Computed values

Task: estimate the r2SCAN+rVV10 result for the reaction H2O(g) → OH* + H* (dissociative adsorption; OH goes to the Ga atom and H to the P atom) at two bonded surface atoms (bare Ga and bare P) on clean GaP(110) slab (simulation cell of area 1.25 nm²) (remark: charges from the smooth valence density).
Answer: Bader charge of the reacting P atom at the transition state -0.73 e, Bader charge of the reacting Ga atom at the transition state 1.08 e, Bader charge of the reacting O atom at the transition state -1.20 e and Bader charge of the reacting H atom at the transition state 0.21 e

Q: What does optB88-vdW//rev-vdW-DF2 give for the Langmuir–Hinshelwood step Ni(tmeda)Cl2* + AlCl3* → Ni(tmeda)Cl* + AlCl4* on Al-terminated Ni2Al3(10-11) (tmeda: tetramethylethylenediamine) (remark: the same calculation in rev-vdW-DF2 missed its lab check; the path may rise further; a much lower path may exist; only an estimate, as no saddle converged)?
A: The activation barrier from the separately adsorbed reactants is 1.62 eV.

Task: estimate the optB88-vdW//rev-vdW-DF2 result for the reaction Mo(NH)F4* + H* → Mo(NH)F3* + HF* on Mo/N-terminated β-Mo2N(001) (remark: this method puts whole depositions too far uphill).
Answer: reaction energy (each species adsorbed separately) 1.02 eV

Task: estimate the PBEsol on HSE06 geometries result for gallium-site zinc complexed with a fluorine interstitial (Zn_Ga–F_i) in alpha-gallium nitride (charge -1, spin 1/2, about Cs symmetry, nucleus: Ga with 4 N at 1.94 to 1.95 Å, 4.14 Å from the atom with the most spin, mean of 2 alike).
Answer: quadrupole coupling eQVzz/h of ⁶⁹Ga 1.78 MHz and net spin on the atom (in its Voronoi cell) 0.003 electrons

Q: What does HISS give for gallium-site zirconium complexed with a gallium monovacancy (Zr_Ga–V_Ga) in β-gallium oxide (on Ga bonded to 4 O at 1.84 Å on average and Ga bonded to 4 O at 1.84 Å on average, magnetization 1 μB per cell at charge -1 and 0 μB per cell at charge -2, not the lowest-energy form at charge -1) (remark: it has rearranged away from the named sites; one charge is never the lowest (negative U))?
A: The mass-weighted displacement ΔQ between the charge states (-1/-2) is 2.75 amu^½ Å and the largest displacement of an atom between the charge states (-1/-2) is 0.15 Å.

Q: What does rev-vdW-DF2//r2SCAN+rVV10 give for the reaction F* + SiF3* → SiF4 (ligand's removal by a reducing agent's fragment; following SiF4 → SiF3* + F*; the grafted Si is bonded to three W of the surface) on uncovered W(110) surface (surface supercell of 1.13 nm²) (remark: not checked against measurements)?
A: The reaction energy (to the separated products) is 1.04 eV, the reaction energy (to the adsorbed products, before desorption) is 0.35 eV and the desorption energy of the gaseous product is 0.69 eV.

Task: estimate the r2SCAN on r2SCAN+rVV10 geometries result for intact adsorbed AlCl3 on α-cristobalite SiO2(101) with 4.9 Si-H per nm² (coverage 0.61 per nm²).
Answer: shift of the vacuum level by the adsorbate (relative to the adsorbate-free surface) 0.75 eV

Q: What does GGA-PBEsol give for perovskite BaZrO3 with 2 Gd substituting for Ba and 1 Ba vacancy per 8 formula units (lowest-energy arrangement found, fully relaxed cell, space group Pmm2, pseudocubic a ≤ b ≤ c) (remark: not checked against measurements)?
A: The lattice constant a is 4.115 Å, the lattice constant b is 4.116 Å, the lattice constant c is 4.130 Å, the volume per formula unit is 69.96 Å³ and the mean bond angle at the anions that join octahedra is 159.9 degrees.

Q: What does r2SCAN+rVV10 give for WF6 adsorbed on zinc-blende ZnS(110), with one H2S for each top Zn, a third of them split into SH and H (0.82 intact molecules per nm²)?
A: The deformation energy of the surface is 0.00 eV, the deformation energy of the adsorbate is 0.01 eV, the interaction energy of the deformed adsorbate and surface is -0.38 eV and the nonlocal dispersion term of the adsorption energy is -0.23 eV.

Q: What does LAK on r2SCAN geometries give for an O atom (bonded to 2 In and 2 Ga; 3.22 Å from the defect) at an O vacancy (charge +2; the missing O was bonded to 1 In and 2 Ga; nearest metals Ga at 1.9 Å, Ga at 2.1 Å, In at 2.1 Å, In at 3.3 Å and Ga at 3.5 Å) in a-InGaZnO (In:Ga:Zn = 3:2:1) (remark: such values missed their lab check; a learned potential made the glass; includes a lasting rearrangement of the glass)?
A: The quadrupole coupling C_Q of ¹⁷O is 2.79 MHz.

Task: estimate the DD-r2SCAN result for silicon-site aluminum complexed with carbon-site chlorine (Al_Si–Cl_C) in 4H-silicon carbide (charge-state-specific ground-state geometry) (remark: not checked against measurements).
Answer: lowest principal value of the elastic dipole (positive if it expands the crystal) (charge 0) 15.8 eV, middle principal value of the elastic dipole (positive if it expands the crystal) (charge 0) 21.6 eV and highest principal value of the elastic dipole (positive if it expands the crystal) (charge 0) 26.7 eV

Q: What does r2SCAN+rVV10 give for one HF molecule in amorphous As2Se3 (at one cell's bottleneck, centred 2.54 Å from the nearest atom of the undisturbed glass, closest contact H to Se 2.44 Å) (remark: not checked against measurements; a learned potential made the glass)?
A: The barrier to permeation (highest point of the easiest path through the glass, relative to the free gas) is 0.05 eV, the barrier to diffusion (highest point of the easiest path through the glass, relative to the lowest site) is 0.62 eV and the zero-point correction to the barrier to permeation is 0.02 eV.

Q: What does PBEsol on rescaled r2SCAN geometries give for He at a vacancy trap on the Ti sublattice of titanium aluminide (P4/mmm) (V_Ti-trapped He, 4 Ti/8 Al coordination, V_Ti formation counted, referenced to He(g) and pure Ti) (remark: not checked against measurements; run without spin, though r2SCAN would give the crystal moments)?
A: The solution energy (without zero-point energy) is 3.00 eV and the solution energy (with zero-point energy from r2SCAN) is 3.07 eV.

Task: estimate the r2SCAN-D4//ωB97X-D3(BJ) result for the gas-phase oxidative addition TaHCp2 + CH3OH → TaH2(CH3O)Cp2 (remark: the same calculation in ωB97M-V missed its lab check on activation energies; strong spin-orbit coupling is left out).
Answer: activation enthalpy at 298 K (from separated reactants, singlet path) -17.3 kJ/mol

Q: What does one-shot HSE06 on r2SCAN+rVV10 orbitals and geometries give for a free-standing Hf0.5Zr0.5O2 slab (parent phase: monoclinic P21/c, orientation: (-111), cation layers: 5) (Hf/Zr alternating plane by plane, after adsorption of 5 H2O per side per 44 Å² cell) (remark: not checked against measurements; some molecules are loosely bound and turn easily; sensitive to the arrangement of H; the k-mesh can miss a band edge)?
A: The electron affinity (face with the lower vacuum level) is 0.87 eV.

Q: What does r2SCAN ΔSCF on HSE06 geometries give for an O atom (bonded to 3 In at 2.02 to 2.05 Å; 3.1 Å from the defect's centre; 3.0 Å into the amorphous In2O3 from the interface) at an In vacancy with added 3 H (charge +2; 3.5 Å into the amorphous In2O3 from the interface) in a stack of amorphous HfO2 on amorphous In2O3 (remark: atoms' shifts narrowly missed their lab check; one small model of the interface; includes a wider rearrangement of the stack)?
A: The core-level O 1s binding-energy shift (relative to the same atom without the defect) is -0.23 eV.

Task: estimate the r2SCAN+rVV10 result for a C atom (bonded to H and 2 C, and to Ta of the surface; C-C 1.36 to 1.47 Å, C-surface Ta 2.85 Å; one of 2 alike) of intact adsorbed MgCp2 on structurally distorted (100)-oriented cubic TaN with a bare surface (adsorption density 0.65 nm⁻²) (remark: the thin slab distorts; the surface is metastable, as it has a lower form; partly dissociated, with a bond stretched by over 18%).
Answer: bond length C-H 1.09 Å and height above the adsorbate-free surface's top heavy atom 1.9 Å

Q: What does RPBE on rescaled r2SCAN geometries give for a freestanding 0.55-nm-diameter nanowire oriented along the [110] direction of ditungsten nitride (I41/amd) (12 atoms per unit cell, composition W8N4) (remark: not checked against measurements; partly reconstructed from the ideal cut)?
A: The excess energy over the bulk crystal (0 K) is 1.264 eV/atom and the excess energy per nominal surface area (0 K) is 2.27 J/m².

Task: estimate the LAK on r2SCAN geometries result for an In atom (bonded to 5 O and 1 H; to 5 O without the defect; 2.07 Å from the defect) at an O vacancy holding one H (charge -1; as H on metal; the missing O was bonded to 3 In and 1 Zn; nearest metals In at 1.6 Å, In at 2.0 Å, Zn at 2.1 Å, In at 2.7 Å and In at 3.4 Å) in a-InGaZnO (In:Ga:Zn = 5:1:3) (remark: such values missed their lab check, which had only other elements; a learned potential made the glass; it may ionize in a larger cell; metals trap two of the electrons, and in HSE06 such forms are almost never as stable as charge +1).
Answer: quadrupole coupling C_Q of ¹¹⁵In -130 MHz

Task: estimate the r2SCAN on r2SCAN+rVV10 geometries result for a surface Ge atom (bonded to 3 Ge, and to N of the adsorbate; 0.6 Å below the adsorbate-free surface's top heavy atom) beside the adsorbed product of the step SiH(NMe2)3 → SiH(NMe2)2* + NMe2* on bare Ge(100), with buckled dimers (p(2×2)) (coverage 0.78 per nm²) (remark: the product may have lower forms).
Answer: Bader charge of Ge (ground state) 0.27 e and Bader charge of Ge (with the core hole, counting its charge) 0.04 e

Task: estimate the r2SCAN+rVV10 result for the etch step *GaCl + HCl(g) → *GaCl-Cl + H (on 1 Sb) (HCl splitting its H-Cl bond; once the site has reacted with 1 HCl) on bare GaSb(110) slab (in-plane cell area of 1.58 nm²) (remark: other bonds change too; the product isn't quite the equation's).
Answer: zero-point correction to the reaction energy (from the separated reactants to the product) 0.02 eV

Task: estimate the HISS result for substitutional gold complexed with substitutional sulfur (Au_Si–S_Si) in silicon-I (net magnetization 1 μB (q = 0), 0 μB (q = -1)) (remark: such values missed their lab check).
Answer: relaxation energy (charge 0, from the geometry of charge -1) 0.16 eV, Huang Rhys factor (charge 0, from the geometry of charge -1) 9.4, effective phonon energy (charge 0, along the 0/-1 configuration coordinate) 17 meV, relaxation energy (charge -1, from the geometry of charge 0) 0.14 eV, Huang Rhys factor (charge -1, from the geometry of charge 0) 8.8 and effective phonon energy (charge -1, along the 0/-1 configuration coordinate) 16 meV

Task: estimate the rev-vdW-DF2 on r2SCAN+rVV10 geometries result for one Sr atom on a free-standing 1H-MoSe2 sheet with an O impurity on one Se site of the upper surface (remark: the same calculation in r2SCAN+rVV10 missed its lab check).
Answer: binding energy (at its deepest site, against the free atom, positive if bound) 1.95 eV, energy relative to the free atom (at the transition state for passing through) 3.20 eV, energy relative to an adatom on the pristine sheet (at its deepest site) -0.95 eV and energy relative to an adatom on the pristine sheet (at the transition state for passing through) 4.20 eV

Task: estimate the HSE result for aluminum-site yttrium complexed with aluminum-site zinc (Y_Al–Zn_Al) in corundum (alumina) (charge 0, spin 1/2, about C1 symmetry, nucleus: Al with 6 O at 1.82 to 1.98 Å, 1.98 Å from the atom with the most spin) (remark: the isotropic part lacks core polarization).
Answer: principal ²⁷Al hyperfine value (smallest in size) -11.9 MHz, principal ²⁷Al hyperfine value (middle in size) -13.5 MHz and principal ²⁷Al hyperfine value (largest in size) -14.2 MHz

Q: What does r²SCAN give for a Zn atom (bonded to 4 O at 1.91 to 2.02 Å) in indium zinc oxide (amorphous, 1 In per 5 Zn) (pristine structure from quench run 4) (remark: such values missed their lab check; a learned potential made the glass)?
A: The quadrupole coupling C_Q of ⁶⁷Zn is -20.4 MHz and the field-gradient asymmetry η is 0.32.

Q: What does RPBE give for an isolated In adatom at the A-type step (square microfacet) of Ag(111)?
A: The energy at the step's foot relative to the terrace is -0.372 eV.

Task: estimate the HSE result for zirconium-site zinc (Zn_Zr) in m-zirconia (net magnetization 2 μB (q = +2), 1 μB (q = +1)) (remark: the same atoms are lower as another defect; one charge is never the lowest (negative U); from an extrapolated curve; such barriers missed their lab check, and real ones can be far lower).
Answer: Marcus capture barrier (electron capture at charge +2) 2.21 eV

Task: estimate the harmonic transition-state theory on rev-vdW-DF2 result for the reaction MoHCp(CO)3* → MoHCp(CO)2* + CO* on Mo(110) precovered with 11.4 O per nm² (1.75 nm² cell) (remark: this method missed its lab check on clean surfaces' barriers; the layer has a lower arrangement that the search missed; may be too fast, as any rise to the separated fragments isn't counted).
Answer: log10 of the reaction probability per collision from the gas (300 °C, if the layer doesn't block it) 0.0

Q: What does HSE06 on r2SCAN geometries give for a Ga atom (with a share of the trapped electrons; neighbours O at 1.93, 2.01, 2.01 and 2.08 Å; nearest metal Ga at 2.65 Å; 1.6 Å from the defect) at an O vacancy (charge 0; the missing O was bonded to 2 Ga and 2 Zn; nearest metals Ga at 1.5 Å, Ga at 1.6 Å, Zn at 2.5 Å, Zn at 2.8 Å and Zn at 3.3 Å) in a-InGaZnO (In:Ga:Zn = 1:1:4) (remark: such values missed their lab check; a learned potential made the glass; includes a lasting rearrangement of the glass; the sign means little, as η is near 1)?
A: The quadrupole coupling C_Q of ⁷¹Ga is -7.9 MHz and the field-gradient asymmetry η is 0.88.

Q: What does LAK on r2SCAN geometries give for Ti-substituted ZnO (P63mc, Zn-site dopant fraction 1.39%, dopant density 5.9×10²⁰ cm⁻³) (periodic neutral impurities, r2SCAN lattice of the undoped host, spin-orbit coupling neglected) (remark: not checked against measurements)?
A: The mean energy of the third-lowest Ti d level in the conduction band (above the valence band edge) is 3.93 eV, the bottom of the third-lowest Ti d level in the conduction band (above the valence band edge) is 3.68 eV, the top of the third-lowest Ti d level in the conduction band (above the valence band edge) is 4.25 eV, the filling of the third-lowest Ti d level in the conduction band is 0.0 % and the share on Ti of the third-lowest Ti d level in the conduction band is 54 %.

Task: estimate the r2SCAN+rVV10 result for the band of the W-F stretch of F bonded to W (one mode per cell) at the reacting site after the step WF6 → WF5* + F* on pristine Ru(0001) slab (simulation cell of 1.0 nm²) (remark: the product may have lower forms).
Answer: mean length of the stretching bonds 1.850 Å and Cartesian force constant between the bond's two atoms (along the bond) 27.4 eV/Å²

Q: What does harmonic transition-state theory on RPBE//rev-vdW-DF2 give for the reaction Al(dmap)Cl* → AlCl* + dmap* on Al/Cu-terminated θ-CuAl2(101) (dmap: 1-dimethylamino-2-propoxide)?
A: The log10 of the forward rate constant in s⁻¹ (200 °C) is 2.5, the log10 of the forward rate constant in s⁻¹ (300 °C) is 4.5, the log10 of the forward rate constant in s⁻¹ (400 °C) is 5.8 and the log10 of the backward rate constant in s⁻¹ (300 °C, per site at unit coverages) is 9.3.